According to r2SCAN meta-GGA, a (10-10) slab of BaGdZn3GaO7 (P63mc) (outermost layer a half layer of O, subsurface BaGdZn) has a surface energy per unit area of 1.2 J/m2.
According to HSE06 hybrid DFT, a (10-1) slab of monoclinic AgO (outermost layer O, subsurface 2 Ag, from the bulk band edges) has an ionization potential (IP) of 6.2 eV.
At the r²SCAN on a learned potential's paths level, Ca migration by the interstitial mechanism in CaGaGe (P63/mmc) (path: the easiest) shows an activation energy for migration of 0.81 eV.
At the r²SCAN+rVV10 with HSE06 band edges level, substitutional Br on the Se site (Br_{Se}) in olivine-type Ca2SiSe4 (Wyckoff 4c, x = 0.41, y = 0.25, z = 0.25) shows a (+1/0) level relative to the valence band maximum of 2.26 eV, a (+1/0) level's depth below the conduction band minimum of 1.19 eV, a (0/−1) level relative to the valence band maximum of 2.72 eV and a (0/−1) level's depth below the conduction band minimum of 0.73 eV.
At the r²SCAN on a learned potential's paths level, vacancy-mediated Zn self-diffusion in SrZn2 (Imma) (path: the easiest) shows an activation energy for migration of 0.72 eV.
At the r²SCAN with HSE06 band edges level, a Hf vacancy defect (Vac_{Hf}) in Li2HfO3 (C2/c) shows a (+4/+3) level relative to the valence band maximum of 0.80 eV, a (+4/+3) level's depth below the conduction band minimum of 5.22 eV, a (+1/0) level relative to the valence band maximum of 1.08 eV, a (+1/0) level's depth below the conduction band minimum of 4.94 eV, a (−3/−4) level relative to the valence band maximum of 2.32 eV and a (−3/−4) level's depth below the conduction band minimum of 3.70 eV.
At the r²SCAN with HSE06 band edges level, substitutional As on the S site (As_{S}) in In6S7 (P21/m) (2e (0.24, 0.25, 0.23), under optimal growth conditions for forming this defect) shows a formation energy for EF in the middle of the band gap of 0.51 eV.
At the r²SCAN with HSE06 band edges level, substitutional Pt on the Zr site (Pt_{Zr}) in ZrO2 (Pca21) (growth conditions giving the lowest defect formation energy) shows a formation energy for EF in the middle of the band gap of 1.66 eV.
According to r²SCAN+rVV10 with HSE06 band edges, substitutional N on the Se site (N_{Se}) in NaDySe2 (R-3m) (growth conditions giving the lowest defect formation energy) (remark: further charges may be stable) has a formation energy for EF in the middle of the band gap of 1.33 eV.
According to HSE06 hybrid DFT, the Mg-F pair (Mg_{Zn}–F_{i}) in InGaZnO4 (P2/m) (chemically ordered alloy) (remark: Mg_Zn–F_i can rearrange into a lower defect; another spin is within 0.1 eV) has a total magnetic moment in charge state +2 of 3 Bohr magnetons.
At the r²SCAN+rVV10 level, TaRuS4 (Pmn21) shows an exfoliation energy of 22.8 meV Å⁻², an E_exf of 73 meV atom⁻¹, a monolayer DOS at EF of 0.26 per eV per atom, a single-layer band overlap of 0.24 eV and a work function W of the 2D sheet of 6.09 eV.
At the HSE06 hybrid DFT level, Mg on Al's site in Al2GeSe (I-42d) shows a (+1/0) level relative to the valence band maximum of 0.34 eV, a (+1/0) level's depth below the conduction band minimum of 1.47 eV, a (0/−1) level relative to the valence band maximum of 0.73 eV and a (0/−1) level's depth below the conduction band minimum of 1.08 eV.